First-principles data

HISS run on cubic Y2O3 [Ia-3], Al on Y's site, on the Y site with 6 O neighbours at a mean 2.28 Å, net spin 1 μB at charge +1 and 0 μB at charge 0 (remark: such values missed their lab check) finished: emission width at 0 K (electron capture at charge +1) = 0.58 eV
ωB97M-V//r2SCAN+rVV10 run on non-crystalline AlOF, ligand transfer F* + Ga(NMe2)3 → NMe2* + GaF(NMe2)2, which hands NMe2 to a top Al atom (originally bonded to 4 F and 2 O), 1.39 nm² slab cell (remark: not checked against measurements; one site of one small amorphous model; the starting site has a lower form) finished: adsorption energy before reaction (negative if bound) = -3.53 eV, reaction energy (from the separated reactants to the separated products) = -0.04 eV, reaction energy (from the separated reactants to the adsorbed products, before desorption) = -2.15 eV, desorption energy of the gaseous product = 2.11 eV
DFT-r2SCAN run on single interstitial B atom in a-TaB2, initial guess: largest voids, structure relaxed, mean across sites (remark: this method missed its lab check; a learned potential made the glass; single hops understate the barrier to diffusion) finished: barrier of the easiest single hop = 0.99 eV, solution energy at the easiest hop's saddle (against bulk B) = 1.45 eV
r2SCAN with a full core hole run on a-In-Zn-O (cation ratio In:Zn = 1:5), O atom (of a hydroxyl; neighbours Zn at 1.97 Å (which has 4 O), Zn at 2.01 Å (4 O), Zn at 2.02 Å (4 O); H at 1.032 Å; 1.03 Å from the defect) at interstitial H (charge +1; as a hydroxyl; nearest metals Zn at 2.3 Å, Zn at 2.3 Å, Zn at 2.6 Å, Zn at 2.6 Å and Zn at 2.7 Å), 1 eV broadening applied, energy calibrant: measured ZnO peak (remark: not checked against measurements; a learned potential made the glass) finished: peak cross-section of the O K-edge absorption (1st of 3 peaks) = 0.99 Mb, peak cross-section of the O K-edge absorption (2nd of 3 peaks) = 1.01 Mb, peak cross-section of the O K-edge absorption (3rd of 3 peaks) = 1.33 Mb
PBE0-D3(BJ) on r2SCAN+rVV10 geometries run on hydrogenated amorphous silicon carbide (a-SiC:H, 42 at.% H, Si40C44H60 cell), reaction Si-H + HBr → Si-Br + H2 of one molecule with one Si-H bond, 3-bond average, typical sites (remark: the same calculation in r2SCAN+rVV10 missed its lab check on reaction energies; the glass is a bond-switching model; at some sites it includes a lasting rearrangement of the glass) finished: reaction energy (from the free gas and the empty glass, with the by-product removed to the gas, negative if favourable) = -0.25 eV
LAK on r2SCAN geometries run on amorphous mixed oxide of indium, gallium and zinc in the atomic proportions 1:4:1, Ga atom (neighbours O at 1.83, 1.89 and 1.91 Å; H at 1.55 Å; nearest metal Zn at 3.12 Å; 1.55 Å from the defect) at an O vacancy with one H 2.5 Å away (charge +1; as H on metal; the missing O was bonded to 3 Ga; the metals nearest to the vacant site are Ga at 1.8 Å, Ga at 2.2 Å, Ga at 2.3 Å, Zn at 2.8 Å and Ga at 3.1 Å) (remark: such values missed their lab check; a learned potential made the glass) finished: quadrupole coupling C_Q of ⁷¹Ga = -26.9 MHz, field-gradient asymmetry η = 0.67
DFT-r2SCAN run on Mo [Im-3m], (100) cleavage with Au replacing Mo atoms at the fracture plane, 1 Au per 4 primitive in-plane unit cells (planar density 2.52 × 10¹⁴ cm⁻²), electrically neutral cell, cleaved between layers initially 1.58 Å apart, Au on the relaxed fracture surface (remark: r2SCAN probably overstates the clean faces' magnetism) finished: work function (of the face with Au) = 3.92 eV
B3LYP-D4/C-PCM run on second intermediate in the aqueous cleavage of the Si-H bond of Si(CH3)3-H (a cluster model of hydrogen-rich SiC or SiCO) by F⁻, 3 further explicit waters, etchant at 1 mol/L, associative path; at this point: with the bond broken and a new group on the center finished: Si-H distance (bond to the leaving group) = 5.119 Å, Si-F distance (new bond) = 1.668 Å, angle between the new bond and the bond to the leaving group = 43 degrees
PBEsol on rescaled r2SCAN geometries run on TiC [Fm-3m], one Cl atom captured by the C monovacancy, Cl with 6 Ti and 12 C neighbors, incl. vacancy formation, μ_Cl from HCl with H2 released, μ_C from pure C (remark: not checked against measurements) finished: solution energy (without zero-point energy) = 1.28 eV, solution energy (with zero-point energy from r2SCAN) = 1.30 eV
r2SCAN on HSE06 geometries run on monoclinic HfO2, scandium–vacancy complex (ScHf–VO), charge 0, spin 1/2, on the O site with 3 Hf at a mean 2.08 Å, about C1 symmetry, nucleus: O with 3 Hf at 2.05 to 2.11 Å, 2.11 Å from the atom with the most spin finished: net spin on the atom (in its Voronoi cell) = 0.048 electrons
transition-state theory on RPBE with r2SCAN+rVV10's prefactor run on a single Cu adatom on Pt(111) with a quarter monolayer of N (remark: not checked against measurements; the added element's arrangement is assumed) finished: rate per path of hopping in the easiest direction (25 °C) = 1.9e+09 s⁻¹, rate per path of hopping in the easiest direction (100 °C) = 8.2e+09 s⁻¹, rate per path of hopping in the easiest direction (250 °C) = 4.4e+10 s⁻¹, rate per path of hopping in the easiest direction (400 °C) = 1.1e+11 s⁻¹
HSE06 on r2SCAN geometries run on a-In-Ga-O (cation ratio In:Ga = 1:2), O atom (of those within 4 Å) whose 1s level changes most at an O vacancy (charge 0) (remark: such values missed their lab check; a learned potential made the glass; some sites may ionize in a larger cell; some sites include a lasting rearrangement of the glass) finished: size of the quadrupole coupling C_Q of ¹⁷O (mean over the 3 sites where it's bonded to 2 In and 2 Ga) = 2.66 MHz, size of the quadrupole coupling C_Q of ¹⁷O (mean over the 14 sites where it's bonded to 1 In and 2 Ga) = 5.20 MHz
DFT-r2SCAN run on a-In-Zn-O (cation ratio In:Zn = 1:1), O atom (bonded to 2 In and 2 Zn; 3.85 Å from the defect) at an O vacancy (charge +2; the missing O was bonded to 2 In and 2 Zn; nearest metals Zn at 2.4 Å, In at 2.5 Å, Zn at 2.7 Å, In at 2.8 Å and Zn at 2.9 Å) (remark: such values missed their lab check; a learned potential made the glass) finished: quadrupole coupling C_Q of ¹⁷O = -1.95 MHz, field-gradient asymmetry η = 0.53
TASK on r2SCAN geometries run on GaN (P63mc) with Hg on 6.25% of the Ga sites (2.7×10²¹ cm⁻³), periodic array of neutral dopants, at the undoped r2SCAN lattice, no spin-orbit coupling (remark: not checked against measurements; the valence band edge is ill-defined) finished: shift on doping of the lowest level into which the valence band edge splits (minority spin) = -0.183 eV, spectral weight of the lowest level into which the valence band edge splits (minority spin) = 63 %, shift on doping of the second-lowest level into which the valence band edge splits (minority spin) = 0.887 eV, spectral weight of the second-lowest level into which the valence band edge splits (minority spin) = 28 %
ωB97M-V/SMD//B3LYP-D4 with 12 explicit outer waters run on [Hf(C4H4O4)(OH)2(H2O)2] in water, octahedral, singlet, ligand bound by 2 carboxyl O; ligand, in any protonation state: succinate finished: total intrinsic atomic orbital charge on the outer waters = 0.08 e
HSE06 on r2SCAN geometries run on amorphous In-Ga-Zn oxide (In:Ga:Zn = 10:1:1), O atom (bonded to 4 In at 2.13 to 2.45 Å), defect-free, quenched sample 6 (remark: such values missed their lab check; a learned potential made the glass) finished: quadrupole coupling C_Q of ¹⁷O = 2.41 MHz
r2SCAN+rVV10 run on monoclinic (P21/c) HfO2 with S on 6.25% of the anion sites, stress-free, Hf32O60S4 cell finished: mean static permittivity (at fixed strain) = 19.4, lowest principal static permittivity (at fixed strain) = 16.6, middle principal static permittivity (at fixed strain) = 19.9, highest principal static permittivity (at fixed strain) = 21.7
DFT-HSE06 run on an As vacancy near the interface of Al2O3 on As-terminated GaAs(001), 6.5 Å into the GaAs from interface 1, the upper As-terminated (001) face of GaAs against Al2O3, at a site bonded to 4 Ga (remark: one site in one model; one charge is only metastable; this method missed its lab check) finished: transition level above valence band of amorphous Al2O3 (+2/+1) = 3.57 eV, transition level below conduction band of amorphous Al2O3 (+2/+1) = 1.87 eV
rev-vdW-DF2 run on an adlayer of atomic N on Ir(100), 1.19 nm² cell (remark: lies above a mixture of thinner and denser layers in rev-vdW-DF2) finished: mean formation energy per adsorbate (3.4 per nm², against N2(g)) = -0.19 eV
rev-vdW-DF2 run on interstitial C atom in the subsurface layers of the Ni/Si-terminated NiSi(010) slab, b < a < c setting, C coverage 1.7 nm⁻², lowest-energy site 2.15–4.3 Å deep (remark: metastable, as a structure with a displaced host atom lies lower) finished: height of C above the clean surface's top atoms = -2.92 Å, distance from C to the nearest Si = 1.85 Å, distance from C to the nearest Ni = 1.94 Å, Bader charge of C = -1.93 e
PBE0-D3(BJ)//ωB97X-D3(BJ) run on pre-reactive complex for the protonolysis reaction In(CH3)2(NH2) + NH3 → In(CH3)(NH2)2 + CH4 in the gas phase, singlet state (remark: not checked against measurements) finished: enthalpy at 298 K relative to the separated reactants = -60.9 kJ/mol
ωB97M-V/SMD//B3LYP-D4 run on aqueous-phase Si–N bond breaking by HF in silicon nitride modeled by the SiF3-NHSiH3 cluster, 6 added explicit waters, c(etchant) = 1 mol/L, along the associative path (remark: this method missed its lab check; the change with temperature is unreliable; ωB97M-V's Si-N barriers are far below those from measured etch rates) finished: Gibbs energy barrier at 80 °C (largest rise from the reactants or any minimum reached first) = 46.4 kJ/mol, log10 of the Eyring rate per bond in s⁻¹ (80 °C, 1 mol/L of etchant) = 6.0
G0W0@ωB97X-D3(BJ)//ωB97X-D3(BJ) run on gaseous GeH2(OH)2, name: dihydroxygermane finished: binding energy of occupied level 7 (counted from the highest, with levels of like energy grouped) = 17.3 eV, binding energy of occupied level 8 (counted from the highest, with levels of like energy grouped) = 19.6 eV
HISS run on V_O near the a-Al2O3/bixbyite-In2O3(001) interface, 3.0 Å into the amorphous Al2O3 from interface 1, at a site bonded to 3 Al, Fermi level at the VBM of bixbyite In2O3, against O2 molecules (remark: one site in one model; not checked against measurements) finished: formation energy (charge +1) = 3.37 eV, formation energy (charge 0) = 6.80 eV